When BaTi2HfO6 (barium titanium hafnium oxide) [Pmn21] is calculated with r2SCAN meta-GGA, the lattice constant a is 7.940 Å, the lattice constant b is 5.648 Å and the lattice constant c is 5.476 Å.